(100)-oriented CeNi2SiGe surface (space group I4mm), 4.1 Å thick layer by DFT (PBE) → mean density of states in a window of roughly ±0.2 eV centred on EF 1.710 states/eV per atom
CoAgCu2Al6 (space group P3m1), neutral Al-site vacancy (next to 1 Ag, 6 Al, 1 Co and 3 Cu), calculated in a cell of 30 atoms by DFT (PBEsol) → average outward displacement of the defect's nearest neighbors -0.095 Å, maximum change in position of a host atom 0.319 Å
ordered Zr0.5Ti0.5H (space group Pmmm) by AM05 → mean density of states in a window of roughly ±0.4 eV centred on EF 0.620 states/eV per atom
Cd2MgSeTe2 (space group P3m1) by PET-OMAD-S (machine-learned potential) → formation enthalpy -0.60 eV/atom
(010)-oriented ordered Sn0.5Ge0.5S surface (space group Cm), 3.9 Å thick layer by DFT-LDA → EA 4.00 eV
GeSi5C5Sn (space group R3), B substituting for Si (site 2 of 3), 1 in 10 by PBE+D3 (remark: doubtful: it includes the strain energy of another functional's geometry) → substitution energy E_sub 1.40 eV
Pt5Rh3 (space group I4/mmm), neutral Pt-site vacancy (next to 8 Pt and 4 Rh), biaxially strained by -0.5% in the (001) plane, cell of 32 atoms by DFT (PBEsol) → mean density of states in a window of roughly ±0.4 eV centred on EF 1.519 states/eV per atom
Cd3Hg2ZnTe6 (space group P3m1) by r2SCAN meta-GGA → formation enthalpy -0.42 eV/atom
(110)-oriented YAl2N3 surface (space group Cmc2_1), 5.0 Å thick layer by rev-vdW-DF2 (remark: doubtful: it includes the strain energy of another functional's geometry) → E_surf 1.77 J m-2
Hf2ZrS3Se3 (space group P3m1), Cl substitutional on S (site 3 of 3), substitution level 1/12 by PBE+D3(BJ) → a-axis lattice constant 3.664 Å, lattice parameter c 17.77 Å, average nearest-neighbor distance at the 3-coordinate dopant site 2.668 Å, volume change per atom -0.060 %
HfGeSi4N8 (space group Pm) by DFT (PBE) → calculated band-gap energy 2.93 eV
(11-20)-oriented InGa3C3 surface (space group P-6m2), 8.6 Å thick layer by WC → work function φ 4.26 eV